Compound	System	Method	Remark	Result
bare rutile TiO2(110)	ordered monolayer of the thiol C11H24S (R-SH → RS* + H*, R = undecyl, H* on a surface anion), 3.49 molecules per nm², 2 per cell	rev-vdW-DF2	this kind of calculation missed its lab check; sensitive to the slab's thickness; protons moved, so the layer isn't quite the equation's product	d$_{SAM}$ (top uncoated-surface atom to top adsorbate atom, excl. H) 9.2 Å
β-Si3N4(0001) with 6.0 NH2 and 6.0 NH per nm²	C atom (in a molecule with no bond to the surface; bonded to 3 H and C; one of 6 alike) of intact adsorbed 2,2,6,6-tetramethyl-3,5-heptanedione (enol), coverage 0.67 per nm²	PBEsol ΔSCF on r²SCAN+rVV10 geometries	not checked against measurements	core-level C 1s binding-energy shift (relative to C bonded to 3 H and C in gaseous Hthd, a mean over 6 such atoms) -1.22 eV
(0001) surface of ruthenium carrying 1.0 I per nm² on the terrace	etch step *RuI + *I → RuI2(g) (the Ru is an adatom, and takes I from the terrace), 1.01 nm^2 surface supercell	r²SCAN+rVV10	not checked against measurements; the initial surface has a lower form	reaction energy to the adsorbed products, before desorption 0.11 eV
wurtzite-structure ZnS with 33.3% of its cation sites occupied by Ca	zero external stress, single Zn$_{32}$Ca$_{16}$S$_{48}$ SQS cell, lowest-lying free (unconstrained) switching path found, 48-f.u. cell	DFT-r2SCAN	not checked against measurements	polarization reversal barrier 32.6 meV per formula unit
sapphire (Al$_2$O$_3$)	substitutional Ge on the Al site adjacent to an O-site vacancy (GeAl–VO), M$_{tot}$ = 0 μ_B at q = +3, M$_{tot}$ = 1 μ_B at q = +2, metastable state at q = +2	DFT-HSE06	one charge is never the lowest (negative U); the pair isn't bound at some charges; such barriers missed their lab check, and real ones can be far lower	Marcus activation energy for electron capture by the defect in charge state +3 2.10 eV; classical h⁺ capture barrier (CCD curve crossing, q$_{initial}$ = +2) 0.25 eV; non-radiative hole-capture barrier by Marcus theory, starting from charge state +2 0.23 eV
In-Ga-O in the amorphous phase (In:Ga at. ratio 2:1)	In atom (bonded to 6 O; 3.23 Å from the defect) at an O vacancy holding one H (charge +1; as H on metal; the missing O was bonded to 2 In and 1 Ga; nearest metals Ga at 1.9 Å, In at 2.1 Å, In at 2.4 Å, Ga at 3.0 Å and In at 3.1 Å)	LAK on r²SCAN geometries	such values missed their lab check, which had only other elements; a learned potential made the glass	¹¹⁵In quadrupolar coupling constant C_Q 283 MHz
clean GaN(10-10) surface	C atom (in C6H16NSi; bonded to 3 H and C; C-C 1.54 Å; one of 3 alike) of reacted SiH3(NiPr2) (split into C6H16NSi (on Ga and N) and H (on Ga)), adsorption density 1.01 nm⁻²	r²SCAN ΔSCF on r²SCAN+rVV10 geometries	not checked against measurements; other products may be lower	chemical shift ΔE$_b$ of the carbon 1s binding energy relative to carbon bonded to 3 hydrogen atoms and to carbon in SiH$_3$(NiPr$_2$) vapour 0.19 eV; C 1s BE shift due to initial-state effects (ref. C bound to 3 H and C in SiH$_3$(NiPr$_2$) vapour) 1.29 eV; C 1s final-state shift vs. C with 3 H and one C as nearest neighbors in SiH$_3$(NiPr$_2$) vapor -1.10 eV
bare h-La$_2$O$_3$(0001) slab	reaction LaCl3(PMe3)* + 3 H* (on O) → La vacancy holding 3 H + LaCl3(PMe3)(g) at a top La atom (originally bonded to 6 O), 1.20 nm^2 surface supercell	r²SCAN+rVV10	not checked against measurements; a state may be metastable	E$_{des}$(etch product) 4.66 eV